Q: What does DFT (r2SCAN) give for the (001) surface of Ga7BN8 [Cm]?
A: The surface energy is 1.6 J/m².

Task: estimate the r²SCAN+rVV10 result for cesium silver bismuth bromide double perovskite.
Answer: ρ_calc 4.97 g/cm3, E_hull (compound itself excluded from the hull) -5 meV/atom and atomisation energy per atom 2.92 eV per atom

Task: estimate the DFT (r2SCAN) result for Ba4Zn3Ga5 [P-6m2].
Answer: L* 71, colour coordinate a* 14, b* (yellowness/blueness) 3, smallest principal plasma frequency ħω_p 1.36 eV, integrated solar absorptance A_sol of an optically flat surface 46 % and localized surface plasmon resonance quality factor −ε1/ε2 at 633 nm 0.57

Q: What does DD-r²SCANH with spin-orbit coupling give for TlLaSe2 [R-3m]?
A: The Eg^dir − Eg (DD-r2SCANH) is 0.42 eV.